Ni (space group Fm-3m), (775) surface, unreconstructed, vicinal to (111) | DFT-PBEsol (remark: not checked against measurements) | γ_surf: 2.5 J/m^2; vs lab value: Ni (Fm-3m): mean surface energy 2.385 J/m² (high temperature, printed temperature unit doubtful)
free-standing (100) slab of antipolar orthorhombic (Pbca) Hf0.5Zr0.5O2 with 6 cation layers, Miller indices referred to a 10.0 × 5.2 × 5.1 Å cell, alternating Hf and Zr planes, 1 O each replaced by 2 Cl per surface per 27 Å² cell | one-shot HSE06 on r²SCAN+rVV10 orbitals and geometries (remark: not checked against measurements) | γ_surf (mean of both faces, relative to the crystal and free HCl and H2O at 0 K): 1.0 J/m^2 | formation energy relative to bulk monoclinic P21/c and gas-phase HCl and H2O at 0 K: 343.8 meV per cation | parent bulk phase energy with the monoclinic (P21/c) bulk set to zero: 54.8 meV per cation
unsupported (010) nanosheet comprising 6 cationic layers of orthorhombic Pbcn-ZrO2, Miller indices referred to a 5.0 × 5.6 × 5.2 Å cell, clean surface | r²SCAN+rVV10 (remark: not checked against measurements; the Pbcn crystal isn't quite a minimum; it may have no barrier to the lower form; only metastable) | γ_surf (mean of both faces): 2.8 J/m^2 | E − E(bulk monoclinic P21/c): 909.5 meV per cation | energy relative to the most stable structure found for this film: 406 meV per cation